orthorhombic PtRh$_{5}$Ta$_{2}$ in #55 was studied in r²SCAN, where its interband imaginary permittivity ε″ at 0.5 eV equals 13, its interband imaginary permittivity ε″ at 0.75 eV equals 22, its interband imaginary permittivity ε″ at 1 eV equals 32, its interband imaginary permittivity ε″ at 1.25 eV equals 33, its interband imaginary permittivity ε″ at 1.5 eV equals 29 and its interband imaginary permittivity ε″ at 2 eV equals 39. Within r²SCAN, cubic AlCr$_{2}$Se$_{4}$ in #227 is found to have an interband imaginary permittivity ε″ at 0.5 eV of 24, an interband imaginary permittivity ε″ at 0.75 eV of 9.0, an interband imaginary permittivity ε″ at 1 eV of 2.2, an interband imaginary permittivity ε″ at 1.25 eV of 0.40, an interband imaginary permittivity ε″ at 1.5 eV of 1.9 and an interband imaginary permittivity ε″ at 2 eV of 3.9. Within r²SCAN, tetragonal Ca$_{5}$PdZn$_{4}$ in #123 is found to have an interband imaginary permittivity ε″ at 0.5 eV of 31, an interband imaginary permittivity ε″ at 0.75 eV of 14, an interband imaginary permittivity ε″ at 1 eV of 31, an interband imaginary permittivity ε″ at 1.25 eV of 16, an interband imaginary permittivity ε″ at 1.5 eV of 7.3 and an interband imaginary permittivity ε″ at 2 eV of 4.5. Y3Ni2Zn9 in Immm was studied in r²SCAN, where its interband imaginary permittivity ε″ at 3 eV equals 8.5 and its interband imaginary permittivity ε″ at 5 eV equals 7.1.